First-principles data

r2SCAN run on AlPd3Pt4 in C2/m, #12, gallium at the aluminum position (GaAl), substitution level 1/4 finished: density of states within about 0.4 eV of the Fermi energy = 0.920 states/eV per atom
rMS-RPBEl run on Hf3GaC in Cmcm, Mn substituting for Hf (14-fold site), 8.33% Mn (remark: doubtful: the run may have ended in a false, metastable or unconverged electronic or spin state) finished: density of states within about 0.4 eV of the Fermi energy = 0.619 states/eV per atom, spin polarisation of the electronic states near the Fermi level = -0.91 %, net spin magnetic moment per cell = 0.419 μ_B, maximum spin magnetic moment on a single atom = 0.272 μ_B